First-principles data

crystal & symmetry & case & theory & result \\
\hline
Ca$_3$Ga$_3$Al & Imm2, orthorhombic & - & DFT (r2SCAN) & cell volume per atom 24.6 Å3/atom \\
BaCeN$_2$ & P6$_3$/mmc, hexagonal & - & the Bethe-Salpeter equation (on r2SCAN's bands) & BSE binding energy of the lowest singlet exciton 0.071 eV; energy spacing from the lowest singlet exciton (S$_1$) to the first nondark one 1 meV \\
HfTaN & P4/nmm, tetragonal & - & DFT (r2SCAN) & cell volume per atom 14.1 Å3/atom \\
Gd$_3$GaO$_6$ & Cmc2$_1$, orthorhombic & - & hybrid DFT (HSE06) & theoretical energy gap 5.26 eV \\
Ba$_2$CdTe$_3$ & Pnma, orthorhombic & - & r2SCAN+rVV10 & theoretical energy gap 1.79 eV \\
Ti$_3$GeO$_8$ & P2/m, monoclinic & temperature: 300, grain: 20 & Boltzmann equation in the hybrid HSE06 & average κ$_L$ at 300 K (HSE06, BTE) 5.63 W m⁻¹ K⁻¹; lattice thermal conductivity along the least conductive direction at 300 K (BTE, HSE06) 3.89 W m⁻¹ K⁻¹; κ$_L$ anisotropy (max/min) at 300 K from the HSE06 phonon BTE 2.14; mean frequency-normalised phonon linewidth at 300 K from HSE06 Boltzmann transport 5.90 %; relative coherence contribution to the lattice thermal conductivity at 300 K (BTE, HSE06) 18.83 %; average lattice thermal conductivity at 300 K for a grain size of 20 nm (HSE06) 3.87 W m⁻¹ K⁻¹ \\
Cu$_2$ZnSiS$_4$ (copper zinc silicon sulfide) & Pmn2$_1$, orthorhombic & - & fully quasi-harmonic phonons in HSE06 (with r2SCAN's k-mesh correction) & full-QHA orientation-averaged linear expansion coefficient α$_L$ at 300 K with the HSE06 hybrid functional 11.5 10⁻⁶/K \\
RbSrNb$_2$O$_6$ & P4/mmm, tetragonal & - & r2SCAN, from the Fermi surface & average plasma frequency 3.66 eV \\
Rb$_2$Ag$_2$SnTe$_4$ & Fmm2, orthorhombic & - & r2SCAN+rVV10 & shear modulus μ 13 GPa; tensile modulus 33 GPa \\
Y5Ti3N8 & R-3m & - & DFT (r2SCAN) & cell volume per atom 12.4 Å3/atom \\
Zr$_3$Au$_2$Al & Fd$\bar{3}$m, cubic & - & DFT (r2SCAN) & shear modulus μ 45 GPa; tensile modulus 122 GPa \\
hcp hafnium(21$\bar{3}$0) & - & - & DFT (r2SCAN) & E$_{surf}$ 2.05 J m⁻² \\
InP$_3$O$_9$ (indium metaphosphate) & Cc, monoclinic & - & DFT (r2SCAN) & shear modulus μ 36 GPa; tensile modulus 86 GPa \\
Na2SrAl4Si4O16 & Iba2 & - & hybrid DFT (HSE06) & theoretical direct gap E$_g$^dir 6.63 eV \\
MgCdZn$_2$S$_4$ & Pc, monoclinic & - & r2SCANh & ΔH$_f$ -1.14 eV/atom \\
Y$_{11}$Ni$_4$Al$_9$ & Cmmm, orthorhombic & - & DFT (r2SCAN) & net magnetic moment μ 0.00 μB/atom \\